Calculated properties

formula	symmetry	theory	remark	result
Cu6Zn2Ge	P-1, triclinic	DFT (r2SCAN)	-	C24 -0.7 GPa; C25 28.1 GPa; C26 3.9 GPa; C34 5.7 GPa; C35 1.3 GPa; C36 4.0 GPa
C9H9NO4	P-1, triclinic	r2SCAN+rVV10	-	C24 -1.3 GPa; C25 -2.6 GPa; C26 4.7 GPa; C34 -2.1 GPa; C35 1.9 GPa; C36 -0.8 GPa
GdRh3B	Pm-3m	DFT (r2SCAN)	-	C11 349 GPa; C12 113 GPa; C44 74.0 GPa
SrMoON2	P1, triclinic	DFT (r2SCAN)	-	C11 276 GPa; C12 86.8 GPa; C13 68.6 GPa; C22 230 GPa; C23 60.3 GPa; C33 232 GPa
Ga3Al2	P-1	DFT (r2SCAN)	-	C24 -0.1 GPa; C25 4.4 GPa; C26 -1.5 GPa; C34 1.1 GPa; C35 0.4 GPa; C36 2.6 GPa
Ba2Cr3As2O2	I4/mmm	DFT (r2SCAN)	-	C11 142 GPa; C12 54.0 GPa; C13 50.5 GPa; C33 86.6 GPa; C44 52.5 GPa; C66 58.5 GPa
ScHfZnIn	P4mm, tetragonal	DFT (r2SCAN)	-	C11 136 GPa; C12 63.5 GPa; C13 83.9 GPa; C33 110 GPa; C44 66.6 GPa; C66 68.7 GPa
Sr2BiGaO6	P21/c, monoclinic	DFT (r2SCAN)	-	C46 7.2 GPa
Mg2PtBi	P4/mmm	DFT (r2SCAN)	-	C11 86.1 GPa; C12 83.1 GPa; C13 49.8 GPa; C33 66.1 GPa; C44 2.5 GPa; C66 26.8 GPa
Mn(SO2)2(AsF6)2	Fdd2	r2SCAN+U	-	C11 24.5 GPa; C12 13.1 GPa; C13 9.0 GPa; C22 27.1 GPa; C23 8.9 GPa; C33 9.8 GPa
Pd4Au3Sn2	C2/m, monoclinic	DFT (r2SCAN)	-	C11 196 GPa; C12 148 GPa; C13 117 GPa; C22 187 GPa; C23 131 GPa; C33 175 GPa
CeHf7O16	P1, triclinic	DFT (r2SCAN)	-	C11 362 GPa; C12 176 GPa; C13 123 GPa; C22 346 GPa; C23 130 GPa; C33 349 GPa
HfNi9Si2	P4/mmm	DFT (r2SCAN)	-	C11 316 GPa; C12 172 GPa; C13 181 GPa; C33 308 GPa; C44 138 GPa; C66 125 GPa
BaSr2TeO6	P21/c	DFT (r2SCAN)	-	C44 41.8 GPa; C55 47.4 GPa; C66 44.2 GPa; C15 -2.0 GPa; C25 -13.6 GPa; C35 16.8 GPa
Ca2ScHfAs4	P2/m	DFT (r2SCAN)	-	C46 20.6 GPa
SRO	Cmmm, orthorhombic	DFT (r2SCAN)	-	C11 272 GPa; C12 64.5 GPa; C13 85.9 GPa; C22 284 GPa; C23 65.3 GPa; C33 439 GPa
cadmium telluride	P63/m, hexagonal	r2SCAN+rVV10	-	C11 37.3 GPa; C12 23.8 GPa; C13 25.6 GPa; C33 47.9 GPa; C44 5.3 GPa
Ca3Mn2Cu2As4	P-3m1	DFT (r2SCAN)	-	C11 145 GPa; C12 44.0 GPa; C13 30.2 GPa; C33 102 GPa; C44 40.5 GPa; C14 3.1 GPa
indium monoselenide	C2/m, monoclinic	r2SCAN+rVV10	-	C44 5.6 GPa; C55 18.5 GPa; C66 11.9 GPa; C15 7.4 GPa; C25 3.1 GPa; C35 3.2 GPa
Np2Cl8F	P-1, triclinic	r2SCAN+rVV10	-	C44 15.7 GPa; C55 8.0 GPa; C66 3.9 GPa; C14 -0.9 GPa; C15 1.3 GPa; C16 -0.7 GPa
SrLaAu2Ge2	Imm2, orthorhombic	DFT (r2SCAN)	-	C11 141 GPa; C12 58.8 GPa; C13 62.2 GPa; C22 67.2 GPa; C23 52.8 GPa; C33 143 GPa
TiTa2W2Mo4	C2/m, monoclinic	DFT (r2SCAN)	-	C44 76.9 GPa; C55 131 GPa; C66 94.7 GPa; C15 -5.0 GPa; C25 3.8 GPa; C35 -9.5 GPa
Mn2TiS6	P-3m1, trigonal	r2SCAN+rVV10	-	C11 152 GPa; C12 28.6 GPa; C13 13.1 GPa; C33 34.3 GPa; C44 12.1 GPa; C14 -4.7 GPa
Ba2SrPt	Cmmm, orthorhombic	r2SCAN+rVV10	elastically unstable	C44 -9.4 GPa; C55 5.7 GPa; C66 12.3 GPa